DFT results

Y2RhIrZn (space group Imm2) / DFT (r2SCAN) / Rh–Zn nearest-neighbor distance 2.57 angstrom / Ir–Zn nearest-neighbor distance 2.58 angstrom / Y–Rh nearest-neighbor distance 2.89 angstrom
La$_{2}$Pt$_{4}$Ge$_{3}$Si (space group P-4m2, No. 115) / DFT (r2SCAN) / Pt–Ge nearest-neighbor distance 2.48 angstrom / Pt–Si nearest-neighbor distance 2.48 angstrom / La–Ge nearest-neighbor distance 3.27 angstrom
potassium tin sulfide (K$_{4}$SnS$_{4}$) (space group P4$_{2}$/nmc, No. 137) / r2SCAN+rVV10 / Sn–S nearest-neighbor distance 2.40 angstrom / K–S nearest-neighbor distance 3.18 angstrom
SrY3In2 (space group Pmc21) / DFT (r2SCAN) / Y–In nearest-neighbor distance 3.09 angstrom / first-neighbor distance r(Sr–Sr) 3.51 angstrom
thionyl chloride (space group P2$_{1}$/c, No. 14) / r2SCAN+rVV10 / S–O nearest-neighbor distance 1.45 angstrom / S–Cl nearest-neighbor distance 2.09 angstrom
GdEr$_{4}$Al$_{15}$ intermetallic (space group R-3m, No. 166) / DFT (r2SCAN) / first-neighbor distance r(Al–Al) 2.71 angstrom / Er–Al nearest-neighbor distance 2.95 angstrom / Gd–Al nearest-neighbor distance 3.03 angstrom
potassium thallium mercury bromide (K$_{3}$Tl$_{3}$HgBr$_{8}$) (space group R-3m, No. 166) / r2SCAN+rVV10 / Hg–Br nearest-neighbor distance 2.85 angstrom / K–Br nearest-neighbor distance 3.23 angstrom / Tl–Br nearest-neighbor distance 3.30 angstrom
Y2NiPt (space group Pmn21) / DFT (r2SCAN) / Ni–Pt nearest-neighbor distance 2.67 angstrom / Y–Ni nearest-neighbor distance 2.92 angstrom / Y–Pt nearest-neighbor distance 2.93 angstrom